| crystal | space group | system | functional | result |
|---|---|---|---|---|
| Rb2MgCdF6 | P4/mmm | Zn substituting for Cd, 1 in 4 | DD-r2SCANH | computed largest gap near E_F 10.22 eV; computed highest occupied to lowest unoccupied eigenvalue gap 10.22 eV |
| CoMo4Ta5 | P4/mmm, no. 123 | - | MACE-MPA-0 (machine-learned potential) | elastic stiffness constant C44 50.54 GPa; ν_H 0.358; polycrystalline P-wave velocity 5.075 km s⁻¹; transverse sound velocity v_t of the polycrystalline aggregate 2.387 km s⁻¹; Debye temperature from elastic wave velocities 314.9 K |
| gallium sesquioxide | Pbcn, no. 60 | (100) facet, 11.0-Å-thick slab | MACE-MPA-0 (machine-learned potential) | γ_surf 1.1 J/m^2 |
| nickel(II) aluminate | I4_1/amd, no. 141 | Sc_Ni defect, 1 of 4 replaced | HSE06 hybrid DFT | near-Fermi-level density of states (DOS, window half-width ≈ 0.4 eV) 0.020 states/eV per atom; spin polarization around the Fermi energy -100 %; total spin moment per cell 5 μ_B; largest local magnetic moment (spin contribution) 1.693 μ_B |